Computed values

Compound, Symmetry, System, Method, Remark, Result, experimental value
ordered Ge0.5Si0.5O2, Cmmm, "uniaxially strained by +3% along [010], zero transverse strain", HSE06 hybrid DFT, -, computed band gap 4.29 eV, -
Ag3CuI4, R-3m, -, DFT (PBE), -, formation energy -0.20 eV per atom, -
TiMoSe2S2, P-6m2, -, rev-vdW-DF2, -, density of states at the Fermi level 0.229 states/eV per atom, -
stannite Cu2CdSnSe4, I-42m, -, DFT (PBEsol), -, density 5.810 g/cm³; mean distance to the nearest neighbour 2.451 Å; lattice constant a 5.813 Å; lattice constant c 11.40 Å; mean distance from the Cd site to its 4 nearest neighbours 2.645 Å, "density = 5.76 g/cm³ (tetragonal), a = 5.832 Å (tetragonal)"
TaNb2C3, P-6m2, -1.2% biaxial strain in the (0001) plane, DFT (PBEsol), -, strain normal to the (0001) plane 0.365 %, -
VNb2TaO8, Cmm2, -1% (001) biaxial strain, PET-OMat-S (machine-learned potential), -, volume 12.0 Å³ per atom, -
ordered HgSe0.5Te0.5, R3m, -, PBEsol+D3(BJ), -, volume 30.7 Å³ per atom, -
ordered Sr1.5Ca1.5AuHg, Amm2, +1% (001) biaxial strain, DFT (PBEsol), -, "energy relative to the unstrained cell 1.092 meV/atom; mean in-plane stress, positive in tension 0.593 GPa", -
Si2COS, Cc, -, SevenNet-l3i5+D3(BJ) (machine-learned potential), -, volume 15.7 Å³ per atom, -
CuInTe2, -, sheet, PBEsol+D3(BJ), -, electron affinity 3.40 eV, -
willemite-II Si3N4, I-43d, -3% biaxial strain in the (110) plane, DFT (PBEsol), doubtful, hole mass (harmonic mean over directions) 1.224 m_e, -
La2TiBiO6, P4/mmm, -, DFT (PBE), doubtful, density of states within about 0.2 eV of the Fermi level 0.537 states/eV per atom, -
GeSi2C3, P6_3mc, -0.8% (11-20) biaxial strain, DFT (PBE), -, strain normal to the (11-20) plane 0.282 %, -
ordered LiNb0.5Ta0.5O3, R3, -, HSE06@PBE, -, computed band gap 6.05 eV, -
ordered SnS0.4Se0.6, R-3m, -3% uniaxial strain parallel to [100], r2SCAN meta-GGA, -, "energy relative to the unstrained cell 4.743 meV/atom; uniaxial stress, positive in tension -1.828 GPa", -
Cr2CoTl, Fm-3m, -, SevenNet-l3i5 (machine-learned potential), -, shear modulus (Hill average) 30.89 GPa; Young's modulus (Hill average) 86.79 GPa; elastic constant C11 188.9 GPa; elastic constant C12 133.9 GPa; elastic constant C44 33.36 GPa; Poisson's ratio (Hill average) 0.405, -
ScInS2Te, Imm2, -, PET-OMAD-S (machine-learned potential), -, volume 30.7 Å³ per atom, -
Ru2Rh, C2/c, -2.4% uniaxial strain parallel to [001], r2SCAN meta-GGA, -, volume 13.5 Å³ per atom, -
Pt2Cu3Al5, P4/mmm, +1.5% (001) biaxial strain, r2SCAN meta-GGA, -, volume 13.8 Å³ per atom, -
AlN, F-43m, "+1.6% biaxial strain parallel to (110), zero out-of-plane strain", DFT (PBE), -, computed band gap 3.20 eV, "unstrained AlN (zincblende, F-43m): band gap = 5.34 eV"
ordered Cs0.5Na0.5Cl, Cmcm, -, DFT (PBEsol), without LO-TO splitting, highest zone-center phonon frequency 211 cm⁻¹, -
TiTaC2, P4/mmm, -1% uniaxial strain parallel to [100], MACE-MPA-0 (machine-learned potential), without LO-TO splitting, highest zone-center phonon frequency 588 cm⁻¹, -
PbWO5, I4mm, -, DFT (PBEsol), -, density 5.569 g/cm³; mean distance to the nearest neighbour 1.871 Å; lattice constant a 5.442 Å; lattice constant c 9.484 Å; mean distance from the Pb site to its 5 nearest neighbours 2.086 Å, -
TiF2Cl2, Cmmm, +0.5% (010) biaxial strain, r2SCAN+D3(BJ), doubtful, hole mass (harmonic mean over directions) 1.537 m_e, -